Calculated properties

We ran LAK on r2SCAN geometries on an O atom (bonded to 2 Ga and 1 Zn; 3.05 Å from the defect) at interstitial H (charge +1; as a hydroxyl; nearest metals Zn at 2.3 Å, Zn at 2.5 Å, Ga at 2.6 Å, Zn at 2.8 Å and Ga at 2.9 Å) in a-Ga-Zn-O (cation ratio Ga:Zn = 1:2) (remark: such values missed their lab check; a learned potential made the glass; includes a lasting rearrangement of the glass) and found that its electric quadrupole coupling constant C_Q of the O-17 nucleus is 4.64 MHz.

We ran LAK on r2SCAN geometries on an O atom (neighbours Ga at 1.92 Å (which has 4 O), Ga at 1.99 Å (5 O), In at 2.29 Å (5 O), In at 2.49 Å (5 O); 2.53 Å from the defect) at an O vacancy (charge +2; the missing O was bonded to 2 In and 2 Ga; nearest metals Ga at 2.1 Å, In at 2.3 Å, Ga at 2.4 Å, In at 2.7 Å and Ga at 3.3 Å) in amorphous In-Ga-Zn oxide (In:Ga:Zn = 2:3:1) (remark: such values missed their lab check; a learned potential made the glass) and found that its electric quadrupole coupling constant C_Q of the O-17 nucleus is -2.53 MHz and its η (EFG) is 0.37.

We ran LAK on r2SCAN geometries on an O atom (bonded to 1 In, 1 Ga and 2 Zn; 3.14 Å from the defect) at an O vacancy holding one H (charge -1; as H on metal; the missing O was bonded to 1 In and 2 Zn; nearest metals Zn at 1.8 Å, Zn at 2.0 Å, In at 2.1 Å, In at 3.3 Å and Ga at 3.4 Å) in a-In–Ga–Zn–O with cation ratio In:Ga:Zn = 3:1:2 (remark: such values missed their lab check; a learned potential made the glass; it may ionize in a larger cell; metals trap two of the electrons, and in HSE06 such forms are almost never as stable as charge +1) and found that its electric quadrupole coupling constant C_Q of the O-17 nucleus is 1.86 MHz.

When an O atom (bonded to 2 In and 1 Ga; to 2 In, 1 Ga and 1 Zn without the defect; 3.30 Å from the defect) at an O vacancy with one H 3.9 Å away (charge -1; as H on metal; the missing O was bonded to 2 In and 1 Ga; the metals nearest to the vacant site are In at 1.6 Å, In at 2.0 Å, In at 2.9 Å, In at 3.5 Å and Ga at 3.5 Å) in InGaZnO4 in a low-density amorphous state at 5.24 g/cm³ is calculated with r²SCAN (remark: such values missed their lab check; a learned potential made the glass; metals trap two of the electrons, and in HSE06 such forms are almost never as stable as charge +1), the electric quadrupole coupling constant C_Q of the O-17 nucleus is 2.82 MHz and the η (EFG) is 0.85.

When an O atom (bonded to 3 In and 1 Ga; to 2 In and 1 Ga without the defect; 2.65 Å from the defect) at two interstitial H from a split H2 (charge 0; as one H on metal and a hydroxyl; the metals nearest to either H are In at 1.9 Å, In at 2.0 Å, In at 2.5 Å, In at 2.6 Å and In at 2.7 Å) in a-In–Ga–Zn–O with cation ratio In:Ga:Zn = 10:1:1 is calculated with LAK on r2SCAN geometries (remark: such values missed their lab check; a learned potential made the glass), the electric quadrupole coupling constant C_Q of the O-17 nucleus is 2.86 MHz.

When an O atom (bonded to 1 Ga and 2 Zn; 3.78 Å from the defect) at interstitial H (charge +1; as a hydroxyl; nearest metals Zn at 2.5 Å, Ga at 2.7 Å, In at 2.8 Å, Zn at 3.0 Å and Zn at 3.1 Å) in a-In–Ga–Zn–O with cation ratio In:Ga:Zn = 1:3:6 is calculated with LAK on r2SCAN geometries (remark: such values missed their lab check; a learned potential made the glass), the electric quadrupole coupling constant C_Q of the O-17 nucleus is 4.75 MHz.

We ran r²SCAN on an O atom (bonded to 2 Ga and 2 Zn at 1.88 to 2.11 Å) in a-Ga-Zn-O (cation ratio Ga:Zn = 1:1) (defect-free quenched configuration #4) (remark: such values missed their lab check; a learned potential made the glass) and found that its electric quadrupole coupling constant C_Q of the O-17 nucleus is 2.75 MHz and its η (EFG) is 0.31.

When an O atom (bonded to 2 In and 1 Ga at 1.82 to 2.18 Å) in a-In–Ga–Zn–O with cation ratio In:Ga:Zn = 3:2:1 (defect-free quenched configuration #8) is calculated with r²SCAN (remark: such values missed their lab check; a learned potential made the glass), the electric quadrupole coupling constant C_Q of the O-17 nucleus is 5.22 MHz and the η (EFG) is 0.26.

When an O atom (bonded to 3 Ga; 3.41 Å from the defect) at an O vacancy (charge +2; the missing O was bonded to 4 Ga; nearest metals Ga at 2.1 Å, Ga at 2.1 Å, Ga at 2.3 Å, Ga at 2.4 Å and Ga at 3.1 Å) in a-Ga2O3 is calculated with LAK on r2SCAN geometries (remark: such values missed their lab check; a learned potential made the glass), the electric quadrupole coupling constant C_Q of the O-17 nucleus is 5.36 MHz.

We ran r²SCAN on an O atom (bonded to 2 In, 1 Ga and 1 Zn; 2.78 Å from the defect) at an O vacancy (charge +2; the missing O was bonded to 2 In and 1 Zn; nearest metals In at 2.3 Å, In at 2.5 Å, Zn at 2.8 Å, Ga at 2.9 Å and Ga at 3.0 Å) in a-In–Ga–Zn–O with cation ratio In:Ga:Zn = 2:1:3 (remark: such values missed their lab check; a learned potential made the glass) and found that its electric quadrupole coupling constant C_Q of the O-17 nucleus is 4.48 MHz and its η (EFG) is 0.77.

We ran LAK on r2SCAN geometries on an O atom (bonded to 1 In and 2 Ga; 3.48 Å from the defect) at interstitial H (charge -1; as a hydroxyl; nearest metals Ga at 2.4 Å, Ga at 2.4 Å, Ga at 2.5 Å, Ga at 2.7 Å and In at 2.9 Å) in a-In-Ga-O (cation ratio In:Ga = 1:2) (remark: such values missed their lab check; a learned potential made the glass; metals trap two of the electrons, and in HSE06 such forms are almost never as stable as charge +1; includes a lasting rearrangement of the glass) and found that its electric quadrupole coupling constant C_Q of the O-17 nucleus is 4.37 MHz.

When an O atom (bonded to 2 In and 1 Ga; 3.90 Å from the defect) at an O vacancy holding one H (charge +1; as H on metal; the missing O was bonded to 2 In and 1 Ga; nearest metals Ga at 2.0 Å, In at 2.1 Å, In at 2.2 Å, In at 3.4 Å and In at 3.6 Å) in a-In-Ga-O (cation ratio In:Ga = 2:1) is calculated with HSE06 on r2SCAN geometries (remark: such values missed their lab check; a learned potential made the glass; includes a lasting rearrangement of the glass), the electric quadrupole coupling constant C_Q of the O-17 nucleus is 3.87 MHz.

We ran HSE06 on r2SCAN geometries on an O atom (bonded to 2 Ga and 1 Zn at 1.79 to 2.01 Å) in amorphous Ga-Zn oxide (Ga:Zn = 2:1) (defect-free, quenched sample 7) (remark: such values missed their lab check; a learned potential made the glass) and found that its electric quadrupole coupling constant C_Q of the O-17 nucleus is -4.63 MHz.

We ran HSE06 on r2SCAN geometries on an O atom (neighbours Ga at 1.82 Å (which has 4 O), Zn at 1.98 Å (4 O), Zn at 1.99 Å (4 O); 2.93 Å from the defect) at an O vacancy with one H 3.8 Å away (charge -1; as H on metal; the missing O was bonded to 1 In, 1 Ga and 2 Zn; the metals nearest to the vacant site are Zn at 1.6 Å, In at 1.6 Å, Zn at 2.1 Å, Zn at 2.4 Å and Ga at 2.9 Å) in a-In–Ga–Zn–O with cation ratio In:Ga:Zn = 1:1:4 (remark: such values missed their lab check; a learned potential made the glass; it may ionize in a larger cell; metals trap two of the electrons, and in HSE06 such forms are almost never as stable as charge +1; the sign means little, as η is near 1) and found that its electric quadrupole coupling constant C_Q of the O-17 nucleus is -3.62 MHz and its η (EFG) is 0.94.

We ran HSE06 on r2SCAN geometries on an O atom (bonded to 3 In and 1 Ga; to 2 In and 1 Ga without the defect; 3.38 Å from the defect) at an O vacancy with one H 2.1 Å away (charge -1; as H on metal; the missing O was bonded to 3 In and 1 Zn; the metals nearest to the vacant site are Zn at 1.7 Å, In at 1.7 Å, In at 2.1 Å, In at 2.6 Å and Zn at 3.6 Å) in a-In–Ga–Zn–O with cation ratio In:Ga:Zn = 2:1:2 (remark: such values missed their lab check; a learned potential made the glass; it may ionize in a larger cell; metals trap two of the electrons, and in HSE06 such forms are almost never as stable as charge +1) and found that its electric quadrupole coupling constant C_Q of the O-17 nucleus is 2.68 MHz.

We ran HSE06 on r2SCAN geometries on an O atom (bonded to 1 In, 1 Ga and 1 Zn; 3.42 Å from the defect) at an O vacancy holding two H (charge +2; as one H on metal and a hydroxyl; the missing O was bonded to 1 Ga and 2 Zn; nearest metals Ga at 1.9 Å, Zn at 2.0 Å, Zn at 2.5 Å, Ga at 3.3 Å and Zn at 3.4 Å) in a-In–Ga–Zn–O with cation ratio In:Ga:Zn = 1:1:2 (remark: such values missed their lab check; a learned potential made the glass) and found that its electric quadrupole coupling constant C_Q of the O-17 nucleus is 3.88 MHz.

When an O atom (bonded to 4 In; 3.90 Å from the defect) at interstitial H (charge +1; as a hydroxyl; nearest metals In at 2.7 Å, Zn at 2.7 Å, In at 2.8 Å, In at 2.9 Å and In at 3.2 Å) in a-In-Zn-O (cation ratio In:Zn = 5:1) is calculated with HSE06 on r2SCAN geometries (remark: such values missed their lab check; a learned potential made the glass; includes a lasting rearrangement of the glass), the electric quadrupole coupling constant C_Q of the O-17 nucleus is -2.11 MHz.

When an O atom (bonded to 3 Ga and 1 Zn at 1.94 to 2.09 Å) in amorphous In-Ga-Zn oxide (In:Ga:Zn = 1:3:2) (defect-free, quenched sample 6) is calculated with r²SCAN (remark: such values missed their lab check; a learned potential made the glass; the sign means little, as η is near 1), the electric quadrupole coupling constant C_Q of the O-17 nucleus is -2.53 MHz and the η (EFG) is 0.90.

When an O atom (bonded to 3 In at 2.04 to 2.09 Å) (the higher in coupling of 2 such) in a-In-Zn-O (cation ratio In:Zn = 2:1) (defect-free quenched configuration #3) is calculated with r²SCAN (remark: such values missed their lab check; a learned potential made the glass), the electric quadrupole coupling constant C_Q of the O-17 nucleus is 6.24 MHz and the η (EFG) is 0.33.

When an O atom (bonded to 2 Ga and 1 Zn at 1.84 to 1.95 Å) in a-Ga-Zn-O (cation ratio Ga:Zn = 1:5) (defect-free quenched configuration #5) is calculated with HSE06 on r2SCAN geometries (remark: such values missed their lab check; a learned potential made the glass), the electric quadrupole coupling constant C_Q of the O-17 nucleus is 4.29 MHz.

When an O atom (bonded to 2 In and 1 Zn; 3.18 Å from the defect) at interstitial H (charge -1; as H on metal; nearest metals Zn at 1.6 Å, Zn at 1.7 Å, In at 3.1 Å, In at 3.4 Å and Zn at 3.4 Å) in a-In–Ga–Zn–O with cation ratio In:Ga:Zn = 5:1:6 is calculated with HSE06 on r2SCAN geometries (remark: such values missed their lab check; a learned potential made the glass; usually not the lowest form at this charge; includes a lasting rearrangement of the glass), the electric quadrupole coupling constant C_Q of the O-17 nucleus is 4.56 MHz.

When an O atom (bonded to 3 In and 1 Zn; 3.01 Å from the defect) at an O vacancy holding one H (charge +1; as H on metal; the missing O was bonded to 3 In and 1 Zn; nearest metals In at 2.1 Å, In at 2.2 Å, Zn at 2.6 Å, In at 2.7 Å and Zn at 2.9 Å) in a-In–Ga–Zn–O with cation ratio In:Ga:Zn = 3:1:1 is calculated with LAK on r2SCAN geometries (remark: such values missed their lab check; a learned potential made the glass), the electric quadrupole coupling constant C_Q of the O-17 nucleus is 2.78 MHz.

We ran r²SCAN on an O atom (bonded to 3 Ga; 2.67 Å from the defect) at an O vacancy holding one H (charge +1; as H on metal; the missing O was bonded to 3 Ga; nearest metals Ga at 1.5 Å, Ga at 1.9 Å, Ga at 3.4 Å, Ga at 3.6 Å and Ga at 3.6 Å) in amorphous In-Ga oxide (In:Ga = 1:5) (remark: such values missed their lab check; a learned potential made the glass; includes a lasting rearrangement of the glass) and found that its electric quadrupole coupling constant C_Q of the O-17 nucleus is 5.12 MHz and its η (EFG) is 0.23.

When an O atom (bonded to 2 Ga and 1 Zn; 3.91 Å from the defect) at an O vacancy holding two H (charge 0; as two H on metals; the missing O was bonded to 3 Ga; nearest metals Ga at 1.7 Å, Ga at 1.9 Å, Ga at 2.3 Å, Ga at 3.3 Å and Ga at 3.4 Å) in a-Ga-Zn-O (cation ratio Ga:Zn = 5:1) is calculated with LAK on r2SCAN geometries (remark: such values missed their lab check; a learned potential made the glass), the electric quadrupole coupling constant C_Q of the O-17 nucleus is 5.86 MHz.

We ran HSE06 on r2SCAN geometries on an O atom (bonded to 3 In and 1 Zn; 3.44 Å from the defect) at interstitial H (charge -1; as H on metal; nearest metals Zn at 1.6 Å, Zn at 1.8 Å, Zn at 2.5 Å, In at 2.9 Å and Zn at 3.3 Å) in a-In-Zn-O (cation ratio In:Zn = 1:2) (remark: such values missed their lab check; a learned potential made the glass; usually not the lowest form at this charge) and found that its electric quadrupole coupling constant C_Q of the O-17 nucleus is 1.66 MHz.

When an O atom (bonded to 1 In and 3 Ga; 3.17 Å from the defect) at an O vacancy (charge +2; the missing O was bonded to 1 In, 1 Ga and 1 Zn; nearest metals Zn at 2.2 Å, In at 2.4 Å, Ga at 2.7 Å, Ga at 3.2 Å and Ga at 3.8 Å) in amorphous In-Ga-Zn oxide (In:Ga:Zn = 1:4:1) is calculated with LAK on r2SCAN geometries (remark: such values missed their lab check; a learned potential made the glass; the sign means little, as η is near 1), the electric quadrupole coupling constant C_Q of the O-17 nucleus is 2.07 MHz.

We ran r²SCAN on an O atom (bonded to 2 In, 1 Ga and 1 Zn at 1.88 to 2.20 Å) in a-In–Ga–Zn–O with cation ratio In:Ga:Zn = 4:1:1 (defect-free quenched configuration #7) (remark: such values missed their lab check; a learned potential made the glass) and found that its electric quadrupole coupling constant C_Q of the O-17 nucleus is -1.91 MHz and its η (EFG) is 0.29.

We ran LAK on r2SCAN geometries on an O atom (neighbours Zn at 2.02 Å (which has 5 O), Zn at 2.05 Å (5 O), In at 2.23 Å (5 O), In at 2.31 Å (6 O); 2.51 Å from the defect) at an O vacancy with one H 2.0 Å away (charge -1; as H on metal; the missing O was bonded to 3 In and 1 Zn; the metals nearest to the vacant site are Zn at 1.5 Å, In at 2.0 Å, In at 2.3 Å, In at 2.8 Å and In at 3.0 Å) in amorphous In-Zn oxide (In:Zn = 1:1) (remark: such values missed their lab check; a learned potential made the glass; it may ionize in a larger cell; metals trap two of the electrons, and in HSE06 such forms are almost never as stable as charge +1) and found that its electric quadrupole coupling constant C_Q of the O-17 nucleus is 3.34 MHz and its η (EFG) is 0.46.

When an O atom (bonded to 1 In and 2 Ga at 1.83 to 2.13 Å) in amorphous In-Ga oxide (In:Ga = 1:1) (defect-free, quenched sample 6) is calculated with r²SCAN (remark: such values missed their lab check; a learned potential made the glass), the electric quadrupole coupling constant C_Q of the O-17 nucleus is 4.11 MHz and the η (EFG) is 0.33.

We ran HSE06 on r2SCAN geometries on an O atom (bonded to 4 Zn at 1.91 to 2.22 Å) in a-In-Zn-O (cation ratio In:Zn = 1:5) (defect-free quenched configuration #3) (remark: such values missed their lab check; a learned potential made the glass) and found that its electric quadrupole coupling constant C_Q of the O-17 nucleus is 2.35 MHz.

We ran r²SCAN on an O atom (bonded to 2 Ga and 1 Zn at 1.87 to 1.96 Å) in a-In–Ga–Zn–O with cation ratio In:Ga:Zn = 1:2:1 (defect-free quenched configuration #7) (remark: such values missed their lab check; a learned potential made the glass; the sign means little, as η is near 1) and found that its electric quadrupole coupling constant C_Q of the O-17 nucleus is 5.18 MHz and its η (EFG) is 0.93.

We ran r²SCAN on an O atom (bonded to 4 In at 2.11 to 2.26 Å) (the lower in coupling of 2 such) in a-In2O3 (defect-free quenched configuration #6) (remark: such values missed their lab check; a learned potential made the glass) and found that its electric quadrupole coupling constant C_Q of the O-17 nucleus is -1.83 MHz and its η (EFG) is 0.57.